Simulation summary

1. RbAgS3, (001)-oriented slab, around 10 Å in thickness, indices relative to the ordered structure's axes, outermost S exchanged for O: DFT-PBEsol EA 3.03 eV
2. Bi5Sb7 in Cm, no. 8, (010) facet, d_slab = 6.6 Å: DFT-r2SCAN EA 4.34 eV
3. BaSrO2 in P-6m2, no. 187, (11-20) facet, d_slab = 5.5 Å: DFT-PBEsol EA 1.34 eV
4. antifluorite rubidium monoxide in Fm-3m, no. 225, (110) facet, d_slab = 19.0 Å: DFT-HSE06 EA 0.96 eV
5. Hf2S3Se in Pm, sheet, 3 layers: rVV10 EA 5.27 eV
6. BaZn2Sb2 in P-3m1, (11-20) surface, 9.1 Å film: HSE12s (remark: doubtful: this k-mesh is coarse for a metal) EA 2.65 eV
7. SiAsS, V_Si^{0} defect in a sheet, 36 atoms/cell: DFT-r2SCAN EA 5.34 eV
8. zirconium diiodide (ZrI2), Br_I defect (site 1 of 2) in a sheet, on 1 of 24 sublattice sites: r2SCAN+D3(BJ)-ATM EA 3.77 eV
9. europium vanadate (EuVO4), (001)-oriented slab, film thickness ~11 Å: DFT-r2SCAN EA 7.02 eV
10. Ga3AlAs3Sb in R3m, (11-20) surface, 4.1 Å film: DFT-HSE06 EA 3.44 eV
11. zinc telluride (ZnTe) in P6_422, no. 181, (11-20) facet, d_slab = 7.1 Å: DFT-PBEsol EA 4.08 eV; vs measured: ZnTe (cubic, F-43m): electron affinity = 3.5 eV
12. ScCuSSe in C2/m, no. 12, (100) facet, d_slab = 12.4 Å: DFT (LDA) EA 4.28 eV
13. diindium pentatelluride (In2Te5) in C2/m, no. 12, isolated sheet, layer count 1: r2SCAN+D3(BJ)-ATM EA 3.84 eV
14. ThOI2 in R3m, no. 160, isolated sheet, 2-layer stack: HSE06+D3(BJ) EA 3.91 eV
15. double perovskite Sr2LuBiO6, (010) facet, d_slab = 11.9 Å: DFT-HSE06 EA 3.98 eV
16. Cs2Tl3Cl5 in C2/m, (100) surface, 6.7 Å film: DFT-HSE06 EA 1.74 eV
17. Ga3P2As in Cc, (010) surface, 17.5 Å film: r2SCAN+D4 EA 4.11 eV
18. TeSe2, Po_Te defect in a sheet, on 1 of 12 sublattice sites: HSEsol (remark: doubtful: the cells may differ in a second way, such as a distortion that only some of them made, so their differences needn't come from the stated change) EA 3.85 eV
19. In8Te2Se3S3, isolated sheet: DFT-PBEsol (remark: doubtful) EA 4.24 eV
20. Tl2ReCl2Br4 in C2/m, (001) surface, 5.9 Å film: optB88-vdW (remark: not the ground state) EA 4.93 eV
21. HfSn2Se6 in P-31m, no. 162, isolated sheet, 3-layer stack: HSE12s EA 5.67 eV
22. Si2Se, isolated sheet: r2SCAN+rVV10 EA 4.66 eV
23. Mo2S3Te, vanadium atom occupying a Mo lattice site (next to 4 S and 2 Te) in a sheet, on 1 of 12 sublattice sites: HISS (remark: doubtful) EA 5.73 eV
24. Pb3S2Br2, (001)-oriented slab, around 8 Å in thickness, indices relative to the ordered structure's axes, outermost Br exchanged for Cl: DFT-r2SCAN EA 3.44 eV